Calculated properties

crystal	case	method	remark	result
ring opening of adsorbed cyclo[CCCHCH(O)CHCH] to CCHCH(O)CHCHC* on Ru(10-15)	-	optB88-vdW//rev-vdW-DF2	the same calculation in rev-vdW-DF2 missed its lab check	reaction barrier measured from the adsorbed reactant 0.90 eV
CHCHCHCCHC* dissociation to CCHCHCCHC* + H* at the (111) surface of rhodium	-	optB88-vdW//rev-vdW-DF2	the same calculation in rev-vdW-DF2 missed its lab check	reaction barrier measured from the adsorbed reactant 0.39 eV
the reaction CH3C(N)NC(CH2)CHO* → CH3C(N)NC(CH2)CO* + H* on Cu(111)	-	rev-vdW-DF2	this method missed its lab check	reaction barrier measured from the adsorbed reactant 1.02 eV
the reaction Mo(PhEt)2* → Mo(cyclo[C(CHCH3)CHCHCHCHCH])(PhEt)* + H* on Mo(110) precovered with 4.6 NH per nm²	1.75 nm² cell, PhEt: ethylbenzene	optB88-vdW//rev-vdW-DF2	the same calculation in rev-vdW-DF2 missed its lab check on clean surfaces' barriers	reaction barrier measured from the adsorbed reactant 0.25 eV; coverage-induced shift of the transition-state energy from its clean-surface value, both relative to the gas phase 0.80 eV
dissociation step *Al(CH3)3Cl → *Al(CH3)2Cl + *CH3 on the (110) facet of RhAl terminated by both Al and Rh	-	optB88-vdW//rev-vdW-DF2	the same calculation in rev-vdW-DF2 missed its lab check; a pose with a barely broken bond is lower	reaction barrier measured from the adsorbed reactant 0.10 eV
SiH2Cl2(ads) → SiH2Cl(ads) + Cl(ads) on TiSi2(111) (C54 phase, Si termination, Si precoverage 8.8 nm⁻²)	supercell area of 1.36 nm²	r2SCAN+rVV10//rev-vdW-DF2	the same calculation in rev-vdW-DF2 missed its lab check on clean surfaces' barriers	reaction barrier measured from the adsorbed reactant 0.86 eV; reverse reaction barrier with respect to separately adsorbed products 1.39 eV; saddle-point energy with respect to the gaseous reactant 0.50 eV
SiH2N(C(CH3)(NCH(CH3)2))(CH(CH3)2)* dissociation on Si-terminated NiSi2(111) (forming SiHN(C(CH3)(NCH(CH3)2))(CH(CH3)2)* + H*)	-	r2SCAN+rVV10//rev-vdW-DF2	the same calculation in rev-vdW-DF2 missed its lab check	reaction barrier measured from the adsorbed reactant 0.70 eV
ring opening of adsorbed cyclo[C(CHC)CHCHCHCH] to CHCHCHCHCCHC* on Ir(111)	-	r2SCAN+rVV10//rev-vdW-DF2	the same calculation in rev-vdW-DF2 missed its lab check	reaction barrier measured from the adsorbed reactant 1.30 eV
reaction C2H2* → 2 CH* on Si-terminated MnP-type RhSi(011) (axes b < a < c)	-	optB88-vdW//rev-vdW-DF2	the same calculation in rev-vdW-DF2 missed its lab check	reaction barrier measured from the adsorbed reactant 2.51 eV; saddle-point energy with respect to the gaseous reactant 0.37 eV
the reaction CH3NC* → CH3N* + C* on Al-terminated γ-TiAl(110)	-	optB88-vdW//rev-vdW-DF2	the same calculation in rev-vdW-DF2 missed its lab check	reaction barrier measured from the adsorbed reactant 0.74 eV
reaction W((CH3)3CN)(N(CH3)2)* → W(N(CH3)2)* + (CH3)3CN* on Si-terminated tetragonal WSi2(112)	-	r2SCAN+rVV10//rev-vdW-DF2	the same calculation in rev-vdW-DF2 missed its lab check	reaction barrier measured from the adsorbed reactant 1.75 eV
CH2N* → HCN* + H* on Al/Ir-terminated IrAl(110)	-	rev-vdW-DF2	this method missed its lab check	reaction barrier measured from the adsorbed reactant 1.19 eV
reaction Ir(EtCp)(cod)* → Ir(EtCp)* + cod* on Si-terminated IrSi(011) (axes b < a < c)	cod: 1,5-cyclooctadiene	optB88-vdW//rev-vdW-DF2	the same calculation in rev-vdW-DF2 missed its lab check; the path may rise further; the barrier may be far too high, as the path may not begin at the reactant's lowest pose; only an estimate, as no saddle converged	reaction barrier measured from the adsorbed reactant 0.80 eV; saddle-point energy with respect to the gaseous reactant -0.70 eV
CH3NH2* → CH3NH* + H* on the Si-terminated (10-11) surface of hexagonal MoSi2	-	RPBE//rev-vdW-DF2	-	reaction barrier measured from the adsorbed reactant 1.00 eV; saddle-point energy with respect to the gaseous reactant 0.36 eV
NHN* dissociation to NH* + N* at the (111) surface of nickel	-	optB88-vdW//rev-vdW-DF2	the same calculation in rev-vdW-DF2 missed its lab check	reaction barrier measured from the adsorbed reactant 0.66 eV
dissociation step *COOH → *CO + *OH on the (100) facet of TiN terminated by both N and Ti	-	rev-vdW-DF2	this method missed its lab check; the saddle is mainly another motion than the bond's breaking	reaction barrier measured from the adsorbed reactant 0.40 eV